Calculated properties

amorphous Al₀.₅₂Mg₀.₂₅B₀.₂₃O₁.₃₈ was studied in r2SCAN+rVV10 (remark: a learned potential made the glass), where its material density equals 2.773 g/cm3, its modulus of elasticity equals 109 GPa, its mean number of nearest neighbours around a cation equals 4.25, its mean nearest-neighbour bond distance equals 1.791 Å and its formation energy equals -3.00 eV per atom.

amorphous silicon yttrium oxynitride (Y/(Si+Y) = 0.35, N/(N+O) = 0.27) was studied in r²SCAN (remark: a learned potential made the glass), where its formation energy equals -2.673 eV per atom.

Within r²SCAN, amorphous Si₀.₄₈As₀.₂Se₀.₃₂ (remark: a learned potential made the glass) is found to have a static relative permittivity ε_r of 8.92.

amorphous Si22Ge10Sb10Te58 was studied in r2SCAN with HSE06's shift (remark: a learned potential made the glass), where its index of refraction at 1550 nm equals 3.598.

Within r²SCAN, Co₀.₆₆Hf₀.₁₆B₀.₁₈ glass (remark: a learned potential made the glass) is found to have a material density of 10.14 g/cm3, a mean coordination number ⟨r⟩ of 12.0, a mean nearest-neighbour bond distance of 2.516 Å and a formation energy of -0.125 eV per atom.

Within r²SCAN, amorphous Al₀.₅₇Zn₀.₁₉Na₀.₁₄Si₀.₁O₁.₃₂ (remark: a learned potential made the glass) is found to have a static relative permittivity ε_r of 8.30.

amorphous silicon boron oxynitride (B/(Si+B) = 0.25, N/(N+O) = 0.47) was studied in r²SCAN (remark: a learned potential made the glass), where its static relative permittivity ε_r equals 5.03.

Within r2SCAN with HSE06's shift, amorphous Ge₀.₃Te₀.₅₃Se₀.₁₇ (remark: a learned potential made the glass; this method failed a lab check: Tauc gap, between like materials) is found to have a calculated optical band gap (Tauc) of 0.729 eV.

Within r2SCAN+rVV10, amorphous Pb₀.₂₃Te₀.₇₇O₁.₇₇ (remark: a learned potential made the glass) is found to have a material density of 6.182 g/cm3, a modulus of elasticity of 30.6 GPa, a mean number of nearest neighbours around a cation of 4.39, a mean nearest-neighbour bond distance of 2.135 Å and a formation energy of -1.14 eV per atom.

amorphous Ti₀.₆Ta₀.₄O₂.₂ was studied in r2SCAN with HSE06's shift (remark: a learned potential made the glass), where its calculated optical band gap (Tauc) equals 4.15 eV and its index of refraction at 633 nm equals 2.260.

amorphous Ag₀.₀₅Se₀.₉₅ was studied in r2SCAN+rVV10 (remark: a learned potential made the glass), where its material density equals 4.539 g/cm3, its modulus of elasticity equals 15.3 GPa, its mean coordination number ⟨r⟩ equals 2.24, its mean nearest-neighbour bond distance equals 2.418 Å and its formation energy equals 0.0925 eV per atom.

amorphous Ag₀.₀₆Ge₀.₁₁Te₀.₄Se₀.₄₃ was studied in r2SCAN with HSE06's shift (remark: a learned potential made the glass), where its index of refraction at 1550 nm equals 4.191.

glassy Ta0.6W0.29Ti0.11Ox was studied in r2SCAN+rVV10 (remark: a learned potential made the glass), where its material density equals 6.452 g/cm3, its modulus of elasticity equals 69.9 GPa, its mean number of nearest neighbours around a cation equals 5.41, its mean nearest-neighbour bond distance equals 1.919 Å and its formation energy equals -2.78 eV per atom.

glassy Nb0.32Zr0.07Te0.61Ox was studied in r2SCAN with HSE06's shift (remark: a learned potential made the glass), where its calculated optical band gap (Tauc) equals 3.59 eV and its index of refraction at 633 nm equals 2.166.

amorphous aluminum zirconium hafnium oxynitride (Zr/(Al+Zr+Hf) = 0.22, Hf/(Al+Zr+Hf) = 0.21, N/(N+O) = 0.29) was studied in r2SCAN+rVV10 (remark: a learned potential made the glass), where its material density equals 5.464 g/cm3, its modulus of elasticity equals 171 GPa, its mean number of nearest neighbours around a cation equals 5.15, its mean nearest-neighbour bond distance equals 1.997 Å and its formation energy equals -2.82 eV per atom.

Within r2SCAN with HSE06's shift, amorphous Hf₀.₅₂Y₀.₂₁Zr₀.₁₆Si₀.₁₁O₁.₉ (remark: a learned potential made the glass) is found to have a calculated optical band gap (Tauc) of 5.53 eV and an index of refraction at 633 nm of 2.029.